formula & case & theory & remark & result \\
\hline
V_O in a-InGaZnO$_{4}$ (cooling rate 3 K/ps) & 168-atom sample no. 3 & HSE06 (relaxed in HSE06) + transition-state theory with r2SCAN prefactors & a learned potential made the glass; not checked against measurements & Arrhenius activation energy of the defect diffusivity (q = +2, 100–400 °C) 1.31 eV; base-10 logarithm of the diffusivity prefactor D$_{0}$ in cm²/s in the +2 charge state, 100–400 °C -1.2 \\
oxygen vacancy in amorphous In–Ga–Zn–O (In:Ga:Zn = 10:1:1) & 177-atom sample no. 7 & HISS + transition-state theory with r2SCAN prefactors & a learned potential made the glass; not checked against measurements; the highest saddle's energy is only estimated; corrected for the glass's own relaxation & Arrhenius activation energy of the defect diffusivity (q = +2, 100–400 °C) 1.30 eV; base-10 logarithm of the diffusivity prefactor D$_{0}$ in cm²/s in the +2 charge state, 100–400 °C -1.7 \\
V_O in amorphous Ga-Zn-O (Ga:Zn = 1:1 at. ratio) & 162-atom sample no. 8 & DD-PBE0 + transition-state theory with r2SCAN prefactors & a learned potential made the glass; not checked against measurements & Arrhenius activation energy of the defect diffusivity (q = +2, 100–400 °C) 2.33 eV; base-10 logarithm of the diffusivity prefactor D$_{0}$ in cm²/s in the +2 charge state, 100–400 °C 0.3 \\
amorphous indium gallium zinc oxide (In:Ga:Zn = 4:1:1 in atomic ratio) with interstitial hydrogen & 174-atom sample no. 4 & DD-PBE0 + transition-state theory with r2SCAN prefactors & a learned potential made the glass; the activation energy is too high, to judge by measurements & Arrhenius activation energy of the defect diffusivity (q = +1, 100–400 °C) 1.40 eV; base-10 logarithm of the diffusivity prefactor D$_{0}$ in cm²/s in the +1 charge state, 100–400 °C -0.8 \\
oxygen vacancy in amorphous In–Ga–Zn–O (In:Ga:Zn = 2:1:2) & 161-atom sample no. 6 & r2SCAN + transition-state theory & a learned potential made the glass; not checked against measurements; corrected for the glass's own relaxation & Arrhenius activation energy of the defect diffusivity (q = +2, 100–400 °C) 1.63 eV; base-10 logarithm of the diffusivity prefactor D$_{0}$ in cm²/s in the +2 charge state, 100–400 °C -2.0 \\
oxygen vacancy in amorphous In–Ga–Zn–O (In:Ga:Zn = 5:1:3) & 168-atom sample no. 4 & HISS + transition-state theory with r2SCAN prefactors & a learned potential made the glass; not checked against measurements; the highest saddle's energy is only estimated; corrected for the glass's own relaxation & Arrhenius activation energy of the defect diffusivity (q = +2, 100–400 °C) 1.85 eV; base-10 logarithm of the diffusivity prefactor D$_{0}$ in cm²/s in the +2 charge state, 100–400 °C -1.2 \\
interstitial H in amorphous In-Ga-Zn oxide (In:Ga:Zn = 1:2:1) & 171-atom sample no. 1 & HSE06 (relaxed in HSE06) + transition-state theory with r2SCAN prefactors & a learned potential made the glass; the activation energy is too high, to judge by measurements & Arrhenius activation energy of the defect diffusivity (q = +1, 100–400 °C) 1.38 eV; base-10 logarithm of the diffusivity prefactor D$_{0}$ in cm²/s in the +1 charge state, 100–400 °C -0.5 \\
interstitial H in amorphous In-Ga-Zn oxide (In:Ga:Zn = 4:2:3) & 168-atom sample no. 5 & HSE06 + transition-state theory with r2SCAN prefactors & a learned potential made the glass; the activation energy is too high, to judge by measurements; the highest saddle's energy is only estimated & Arrhenius activation energy of the defect diffusivity (q = +1, 100–400 °C) 1.50 eV; base-10 logarithm of the diffusivity prefactor D$_{0}$ in cm²/s in the +1 charge state, 100–400 °C 0.0 \\
interstitial hydrogen in amorphous gallium zinc oxide (Ga:Zn = 5:1) & 174-atom sample no. 2 & HISS + transition-state theory with r2SCAN prefactors & a learned potential made the glass; the activation energy is too high, to judge by measurements & Arrhenius activation energy of the defect diffusivity (q = +1, 100–400 °C) 0.98 eV; base-10 logarithm of the diffusivity prefactor D$_{0}$ in cm²/s in the +1 charge state, 100–400 °C -2.1 \\
amorphous indium gallium zinc oxide (In:Ga:Zn = 3:2:1 in atomic ratio) with interstitial hydrogen & 174-atom sample no. 7 & HSE06 (relaxed in HSE06) + transition-state theory with r2SCAN prefactors & a learned potential made the glass; the activation energy is too high, to judge by measurements & Arrhenius activation energy of the defect diffusivity (q = +1, 100–400 °C) 1.37 eV; base-10 logarithm of the diffusivity prefactor D$_{0}$ in cm²/s in the +1 charge state, 100–400 °C -0.7 \\
interstitial hydrogen in amorphous indium zinc oxide (In:Zn = 1:3) & 153-atom sample no. 1 & r2SCAN + transition-state theory & a learned potential made the glass; the activation energy is too high, to judge by measurements & Arrhenius activation energy of the defect diffusivity (q = +1, 100–400 °C) 1.08 eV; base-10 logarithm of the diffusivity prefactor D$_{0}$ in cm²/s in the +1 charge state, 100–400 °C -1.7 \\
O-site vacancy in the amorphous phase of Ga$_{2}$O$_{3}$ & mean over samples & HSE06 + transition-state theory with r2SCAN prefactors & a learned potential made the glass; not checked against measurements & Arrhenius activation energy of the defect diffusivity (q = +2, 100–400 °C) 1.69 eV \\
interstitial H in amorphous In-Ga oxide (In:Ga = 1:2) & 180-atom sample no. 5 & HISS + transition-state theory with r2SCAN prefactors & a learned potential made the glass; the activation energy is too high, to judge by measurements & Arrhenius activation energy of the defect diffusivity (q = +1, 100–400 °C) 1.38 eV; base-10 logarithm of the diffusivity prefactor D$_{0}$ in cm²/s in the +1 charge state, 100–400 °C -1.0 \\
hydrogen interstitial in a-In$_{2}$O$_{3}$ & 180-atom sample no. 3 & r2SCAN + transition-state theory & a learned potential made the glass; the activation energy is too high, to judge by measurements & Arrhenius activation energy of the defect diffusivity (q = +1, 100–400 °C) 1.28 eV; base-10 logarithm of the diffusivity prefactor D$_{0}$ in cm²/s in the +1 charge state, 100–400 °C -1.6 \\
V_O in amorphous Ga-Zn-O (Ga:Zn = 2:1 at. ratio) & 168-atom sample no. 8 & r2SCAN + transition-state theory & a learned potential made the glass; not checked against measurements; corrected for the glass's own relaxation & Arrhenius activation energy of the defect diffusivity (q = +2, 100–400 °C) 1.42 eV; base-10 logarithm of the diffusivity prefactor D$_{0}$ in cm²/s in the +2 charge state, 100–400 °C -2.3 \\
interstitial hydrogen in amorphous gallium zinc oxide (Ga:Zn = 1:5) & 150-atom sample no. 3 & r2SCAN + transition-state theory & a learned potential made the glass; the activation energy is too high, to judge by measurements & Arrhenius activation energy of the defect diffusivity (q = +1, 100–400 °C) 0.83 eV; base-10 logarithm of the diffusivity prefactor D$_{0}$ in cm²/s in the +1 charge state, 100–400 °C -2.1 \\
V_O in amorphous In-Zn-O (In:Zn = 1:1 at. ratio) & 162-atom sample no. 7 & HSE06 + transition-state theory with r2SCAN prefactors & a learned potential made the glass; not checked against measurements; corrected for the glass's own relaxation & Arrhenius activation energy of the defect diffusivity (q = +2, 100–400 °C) 1.41 eV; base-10 logarithm of the diffusivity prefactor D$_{0}$ in cm²/s in the +2 charge state, 100–400 °C -1.3 \\
amorphous indium gallium zinc oxide (In:Ga:Zn = 1:4:1 in atomic ratio) with interstitial hydrogen & 174-atom sample no. 7 & r2SCAN + transition-state theory & a learned potential made the glass; the activation energy is too high, to judge by measurements & Arrhenius activation energy of the defect diffusivity (q = +1, 100–400 °C) 1.21 eV; base-10 logarithm of the diffusivity prefactor D$_{0}$ in cm²/s in the +1 charge state, 100–400 °C -2.0 \\
V_O in amorphous In-Zn-O (In:Zn = 5:1 at. ratio) & mean over samples & HSE06 (relaxed in HSE06) + transition-state theory with r2SCAN prefactors & a learned potential made the glass; not checked against measurements & Arrhenius activation energy of the defect diffusivity (q = +2, 100–400 °C) 1.16 eV \\
amorphous indium gallium zinc oxide (In:Ga:Zn = 3:1:2 in atomic ratio) with interstitial hydrogen & mean over samples & DD-PBE0 + transition-state theory with r2SCAN prefactors & a learned potential made the glass; the activation energy is too high, to judge by measurements & Arrhenius activation energy of the defect diffusivity (q = +1, 100–400 °C) 1.22 eV \\
interstitial H in amorphous In-Ga-Zn oxide (In:Ga:Zn = 3:1:1) & 168-atom sample no. 4 & HSE06 + transition-state theory with r2SCAN prefactors & a learned potential made the glass; the activation energy is too high, to judge by measurements & Arrhenius activation energy of the defect diffusivity (q = +1, 100–400 °C) 1.07 eV; base-10 logarithm of the diffusivity prefactor D$_{0}$ in cm²/s in the +1 charge state, 100–400 °C -2.2 \\
interstitial H in amorphous In-Ga oxide (In:Ga = 3:1) & mean over samples & r2SCAN + transition-state theory & a learned potential made the glass; the activation energy is too high, to judge by measurements & Arrhenius activation energy of the defect diffusivity (q = +1, 100–400 °C) 1.23 eV \\
interstitial hydrogen in amorphous indium zinc oxide (In:Zn = 1:5) & 150-atom sample no. 5 & HISS + transition-state theory with r2SCAN prefactors & a learned potential made the glass; the activation energy is too high, to judge by measurements & Arrhenius activation energy of the defect diffusivity (q = +1, 100–400 °C) 1.32 eV; base-10 logarithm of the diffusivity prefactor D$_{0}$ in cm²/s in the +1 charge state, 100–400 °C -0.6 \\
V_O in amorphous In-Ga-O (In:Ga = 1:1 at. ratio) & 180-atom sample no. 4 & DD-PBE0 + transition-state theory with r2SCAN prefactors & a learned potential made the glass; not checked against measurements; corrected for the glass's own relaxation & Arrhenius activation energy of the defect diffusivity (q = +2, 100–400 °C) 1.64 eV; base-10 logarithm of the diffusivity prefactor D$_{0}$ in cm²/s in the +2 charge state, 100–400 °C -0.8 \\